Q: What does r²SCAN give for Ge on Al's site next to Ge on Al's site in wurtzite AlN (P63mc) (charge 0)?
A: The Bader charge on a single Al atom at 3.4 Å from the defect centre is 2.41 e, the Bader charge on a single Al atom at 3.5 Å from the defect centre is 2.41 e, the Bader charge on a single Al atom at 3.6 Å from the defect centre is 2.43 e, the average Bader charge of 2 N atoms 4.0 Å from the defect center is -2.40 e, the average Bader charge of 3 Al atoms 4.1 Å from the defect center is 2.41 e and the average Bader charge of 2 Al atoms 4.4 Å from the defect center is 2.41 e.